First-principles data

- *CH3CH2OH → *CH3CH2O + *H on C6H6*-precovered Mo(110), 1.7 C6H6* nm⁻², 1.75 nm² surface supercell: harmonic transition-state theory on optB88-vdW//rev-vdW-DF2 (remark: the same calculation in rev-vdW-DF2 missed its lab check on clean surfaces' barriers; any barrier to entering the layer is left out) log10 of the reaction probability per collision from the gas (300 °C, if the layer doesn't block it) 0.0
- cyclo[C(CH2CH3)CH2CH2CH2CH]_ads → cyclo[C(CH2CH3)CH2CH2CHCH]_ads + H_ads at the Co/Si-terminated CoSi2(110) surface: RPBE//rev-vdW-DF2 (remark: not checked against measurements) reaction energy (each species adsorbed separately) 0.34 eV
- the reaction Al(CH3)Cl2* → Al(CH3)Cl* + Cl* on Al/Co-terminated CoAl(110) precovered with 13.2 Al per nm², 0.91 nm² cell: RPBE//rev-vdW-DF2 (remark: a bond is so stretched that an adsorbate may be little more than its pieces; the saddle has no imaginary mode on a rigid slab; a reactant or product has no intact minimum; further bonds break past the saddle) activation barrier from the adsorbed reactant 0.12 eV
- subsurface interstitial N under the Si-terminated ZrSi2(021) surface, axes c < a < b, the most weakly bound atom of an adsorbed layer of 9.8 N atoms/nm² (6 per cell), with the others left on the surface, most stable site 2.58 to 5.16 Å deep: RPBE on rescaled rev-vdW-DF2 geometries (remark: the same calculation in rev-vdW-DF2 missed its lab check on pure metals; the layer reconstructs the surface, and other reconstructions may be lower) energy relative to N on the surface 1.98 eV
- monoclinic ZrO2, F-Y pair (F(O)–Y(Zr)), charge -1, spin 1/2, on the O site with 3 Zr at a mean 2.09 Å, about C1 symmetry, nucleus: Y with 6 O at 2.16 to 2.34 Å and 1 F at 2.24 Å, part of the defect, 4.24 Å from the atom with the most spin: HSE06 (remark: hardly checked against measurements for such a metal; the isotropic part lacks core polarization) isotropic ⁸⁹Y hyperfine coupling a 0.05 MHz, axial ⁸⁹Y hyperfine coupling b (A∥ = a + 2b) 0.02 MHz
- reaction Co(iPr-dad)2* → Co(iPr-dad)* + iPr-dad* on Co/Si-terminated CoSi(100) precovered with 20.5 Co per nm², 1.56 nm² cell, iPr-dad: 1,4-diisopropyl-1,4-diazabutadiene: harmonic transition-state theory on r2SCAN+rVV10//rev-vdW-DF2 (remark: the same calculation in rev-vdW-DF2 missed its lab check on clean surfaces' barriers; the energy of spin polarization is rev-vdW-DF2's; the barrier may be far too high, as the path may not begin at the reactant's lowest pose; the surface itself rearranges; DFT didn't follow the whole path; the slab's lower magnetic state isn't used; may be too fast, as any rise to the separated fragments isn't counted; may be off by tenths of an eV, from the treatment of spin) log10 of the forward rate constant in s⁻¹ (200 °C) -22.2, log10 of the forward rate constant in s⁻¹ (300 °C) -16.1, log10 of the forward rate constant in s⁻¹ (400 °C) -11.9
- gaseous triazole, name: 1,2,4-triazole: binary-encounter-Bethe (BEB) theory on G0W0 levels//ωB97X-D3(BJ) (remark: this method missed its lab check) peak total electron-impact ionization cross section 9.95 Å²
- amorphous In-Ga oxide (In:Ga = 1:5), Ga atom (bonded to 5 O; to 6 O without the defect; 2.85 Å from the defect) at an O vacancy holding two H (charge +2; as one H on metal and a hydroxyl; the missing O was bonded to 1 In and 2 Ga; nearest metals Ga at 1.8 Å, Ga at 1.9 Å, In at 2.3 Å, Ga at 3.1 Å and Ga at 3.3 Å): r²SCAN (remark: such values missed their lab check; a learned potential made the glass) quadrupole coupling C_Q of ⁷¹Ga 30.6 MHz, field-gradient asymmetry η 0.65
- zinc-blende ZnS in F-43m, Ru substituting for Zn: DD-RSH-CAM distance from the Ru atom to its nearest neighbour, S (charge +2) 2.23 Å, displacement of the Ru atom from the lattice site (charge +2) 0.05 Å, distance from the Ru atom to its nearest neighbour, S (charge +1) 2.27 Å, displacement of the Ru atom from the lattice site (charge +1) 0.12 Å, distance from the Ru atom to its nearest neighbour, S (charge 0) 2.41 Å, displacement of the Ru atom from the lattice site (charge 0) 0.02 Å
- Rh(C2H4)2(acac) + HI → RhH(C2H4)2(acac)I (gas phase, oxidative addition), acac: acetylacetonate: r2SCAN-D4//ωB97X-D3(BJ) (remark: the same calculation in ωB97M-V missed its lab check on transition metals' reaction enthalpies; a species has a lower, rearranged form) reaction enthalpy at 298 K -29.9 kJ/mol
- SnO2 (amorphous), reaction Sn-O + HCl → Sn-Cl + H-O of one molecule with one Sn-O bond, single 1.92 Å bond picked for low TS energy, attacked Sn 6-fold coordinated by O, leaving O 2-fold coordinated by Sn, bond angle at that O 140°: r2SCAN+rVV10 (remark: this method missed its lab check on reaction energies; a learned potential made the glass; other bonds change too; the search is unsure in glasses with a metal; the molecule falls apart with no barrier; the attacked bond doesn't fully break) reaction energy (from the free gas and the empty glass, negative if favourable) -0.34 eV
- hafnon (HfSiO4), P-vacancy pair (P(Si)–V(Si)), charge 0, spin 1/2, about C1 symmetry, nucleus: Hf with 8 O at 1.96 to 2.41 Å, 3.18 Å from the atom with the most spin: HSE06 (remark: the isotropic part lacks core polarization) principal ¹⁷⁷Hf hyperfine value (smallest in size) -5.09 MHz, principal ¹⁷⁷Hf hyperfine value (middle in size) -5.25 MHz, principal ¹⁷⁷Hf hyperfine value (largest in size) -5.86 MHz
- amorphous phase of In-Ga-Zn-O with 1:4:1 cation stoichiometry, O atom (bonded to 3 Ga; 2.00 Å from the defect) at an O vacancy holding one H (charge -1; as H on metal; the missing O was bonded to 3 Ga; nearest metals Ga at 1.5 Å, Ga at 2.1 Å, Ga at 2.4 Å, Ga at 3.7 Å and Ga at 3.8 Å): r²SCAN (remark: not checked against measurements; a learned potential made the glass; metals trap two of the electrons, and in HSE06 such forms are almost never as stable as charge +1; without the cell's charged background, about 0.2 eV higher per unit of positive charge; with the core hole its sign may differ) initial-state O 1s binding-energy shift (relative to its element's mean in the defect-free film) 0.08 eV, initial-state O 1s binding-energy shift (relative to the same atom without the defect) 0.32 eV
- clean Pt(111) surface, C atom (in C12H9Co2O6; bonded to 4 C) of reacted dicobalt hexacarbonyl tert-butylacetylene (split into C12H9Co2O6 (on Pt) and H (on Pt)), adsorbed at a surface density of 0.94 × 10¹⁴ per cm²: PBEsol ΔSCF on r2SCAN+rVV10 geometries (remark: not checked against measurements; other products may be lower) core-level C 1s binding-energy shift (relative to C bonded to 4 C in gaseous CCTBA, after adding the adsorbate-free surface's work function) -1.05 eV
- rutile-type TiO2 with 1 Bi on the Ti sublattice and 1 F on the O sublattice per 16-formula-unit cell, most stable configuration found, cell and ions fully relaxed, P1 symmetry, ideal rutile axes (a ≤ b): PBEsol (remark: not checked against measurements; the rutile cell can't hold a distortion that may lower it; functionals disagree on whether it's polar; the cell is polar, so this may be a frozen ferroelectric's response; undoped rutile TiO2 comes out much too soft; includes local shifts around the defects) ionic polarization from formal charges 11.1 μC/cm²
- Mg at the Cu(111)/Ta-terminated rock-salt TaN(111) coincidence interface, optimal segregation site, A = 0.72 nm² per solute, coincidence lattice of 13:9 surface meshes, azimuthal rotation 13.9°, TaN strained by -2.3% and -2.3%: r²SCAN (remark: an idealized interface, with no sites tried inside the TaN; the partner has distorted) shortest Mg-Cu distance from the solute 2.50 Å, Bader charge of the Mg solute 1.59 e, Voronoi volume of the Mg solute 12.6 Å³